DFT results

Mo3Al2C [P4132], Nb substituting for Mo, 1 in 12 | r2SCAN+SOC (remark: doubtful: it includes the strain energy of another functional's geometry) | energy of substitution: -0.8 eV
CaPt4Ga6 [P-6m2], substitutional silver impurity at the platinum site (Ag_Pt) (10-fold site), 1/12 substitution | r2SCAN+rVV10 (remark: doubtful: it includes the strain energy of another functional's geometry) | energy of substitution: 1.6 eV
MgY2HfO6 [R3], substitutional phosphorus impurity at the oxygen site (P_O) (site 1 of 2), 1/24 substitution | MACE-MPA-0 (machine-learned potential) | energy of substitution: 7.3 eV
omega-titanium, substitutional tin (Sn_Ti) (14-fold site), 1/36 substitution | DFT (LDA) (remark: doubtful: it includes the strain energy of another functional's geometry) | energy of substitution: -1.1 eV
SrMgIrGe2 [I-4m2], substitutional antimony impurity at the germanium site (Sb_Ge), 1/10 substitution | DFT (r2SCAN) | energy of substitution: -0.2 eV
Ni6In2SnSb [P2], substitutional lead impurity at the indium site (Pb_In) (site 2 of 2), 1/6 substitution | OFR2 (remark: doubtful: it includes the strain energy of another functional's geometry) | energy of substitution: 0.4 eV
ScFe6Ga6 [C2/m], substitutional mercury impurity at the gallium site (Hg_Ga) (site 2 of 3), 1/12 substitution | PET-OMat-S (machine-learned potential) | energy of substitution: 1.5 eV
ScPt2Ag [I4/mmm], substitutional cadmium impurity at the silver site (Cd_Ag), 1/8 substitution | vdW-DF-C09 (remark: doubtful: it includes the strain energy of another functional's geometry) | energy of substitution: -0.5 eV
CaIrO3 [P6322], V substituting for Ir, 1 in 6 | PET-OMAD-S (machine-learned potential) | energy of substitution: -5.6 eV
cadmium silicon diphosphide chalcopyrite, substitutional beryllium impurity at the cadmium site (Be_Cd), 1/8 substitution | OFR2 (remark: doubtful: it includes the strain energy of another functional's geometry) | energy of substitution: 0.0 eV
WMo2S5Te [P3m1], As substituting for Te, 1 in 7 | DFT (r2SCAN) (remark: doubtful: it includes the strain energy of another functional's geometry) | energy of substitution: 0.1 eV
PtNiCuAl3 [P3m1], substitutional cadmium impurity at the copper site (Cd_Cu), 1/6 substitution | hybrid DFT (HSE06) | energy of substitution: 1.7 eV
ordered Cd0.25Hg0.25Zn0.5S [Pm], substitutional aluminum impurity at the cadmium site (Al_Cd), 1/4 substitution | hybrid DFT (HSE06) (remark: doubtful: it includes the strain energy of another functional's geometry) | energy of substitution: 0.1 eV
Ta2O5 (ditantalum pentoxide) [Cmmm], substitutional niobium impurity at the tantalum site (Nb_Ta), 1/8 substitution | PET-OMat-S (machine-learned potential) | energy of substitution: 1.2 eV
Si7C5Ge2 [Imm2], Sn substituting for Ge, 1 in 4 | hybrid DFT (HSE06) | energy of substitution: 1.0 eV
NbCrPt6 [P4/mmm], substitutional iron impurity at the chromium site (Fe_Cr), 1/4 substitution | PET-OMat-S (machine-learned potential) | energy of substitution: 0.2 eV
L21 TiCu2Al, substitutional chromium impurity at the copper site (Cr_Cu), 1/16 substitution | hybrid DFT (HSE06) | energy of substitution: 1.2 eV
FeAl3Si2 [Pbcn], Sb substituting for Si, 1 in 8 | BLYP (remark: doubtful: it includes the strain energy of another functional's geometry) | energy of substitution: 0.7 eV
La3Pd5Si [C2/m], substitutional silver impurity at the palladium site (Ag_Pd) (12-fold site), 1/20 substitution | DFT (r2SCAN) | energy of substitution: 1.0 eV
HfTe3 (hafnium tritelluride) [P2_1/m], substitutional iodine impurity at the tellurium site (I_Te) (site 1 of 3), 1/24 substitution | vdW-DF3-opt2 (remark: doubtful: it includes the strain energy of another functional's geometry) | energy of substitution: -0.4 eV
LuAlO3 [Imma], Si substituting for Al, 1 in 8 | MACE-MPA-0 (machine-learned potential) | energy of substitution: 2.0 eV
tetragonal perovskite barium metatitanate, substitutional strontium impurity at the barium site (Sr_Ba), 1/8 substitution | AM05 (remark: doubtful: it includes the strain energy of another functional's geometry) | energy of substitution: -0.1 eV
LiSr2SiO4F [P2_1/m], substitutional platinum impurity at the lithium site (Pt_Li), 1/4 substitution | DFT (r2SCAN) | energy of substitution: 6.5 eV
Pt5Cu2Ga [Pbam], substitutional silver impurity at the copper site (Ag_Cu), 1/8 substitution | DFT (r2SCAN) | energy of substitution: 0.7 eV
Ru2CoCu2Al5 [P4mm], substitutional nickel impurity at the cobalt site (Ni_Co), 1/4 substitution | DFT-PBEsol | energy of substitution: -0.2 eV
Mn3N2 (trimanganese dinitride) [I4/mmm], substitutional calcium impurity at the manganese site (Ca_Mn) (5-fold site), 1/24 substitution | PET-OMat-S (machine-learned potential) | energy of substitution: -0.1 eV
MgGeP2 [I-42d], Pd substituting for Ge, 1 in 10 | DFT (LDA) (remark: doubtful: it includes the strain energy of another functional's geometry) | energy of substitution: 1.7 eV
Ca2MgZn3 [P63/mmc], Ag substituting for Mg, 1 in 6 | PET-MAD-S 1.6 (machine-learned potential) | energy of substitution: -0.4 eV
Pt2ZnGa2 [P-3m1], substitutional silver impurity at the zinc site (Ag_Zn), 1/6 substitution | optB86b-vdW (remark: doubtful: it includes the strain energy of another functional's geometry) | energy of substitution: 1.0 eV
La6Bi2AsTe3 [P-1], substitutional germanium impurity at the bismuth site (Ge_Bi), 1/6 substitution | rev-vdW-DF2 (remark: doubtful: it includes the strain energy of another functional's geometry) | energy of substitution: 0.1 eV
PuPt5 [Cm], Co substituting for Pt (site 3 of 3), 1 in 30 | DFT-PBEsol | energy of substitution: 0.3 eV
In6AlPSb6 [P1], substitutional mercury impurity at the indium site (Hg_In) (site 3 of 3), 1/12 substitution | MS-B86bl (remark: doubtful: it includes the strain energy of another functional's geometry) | energy of substitution: 0.6 eV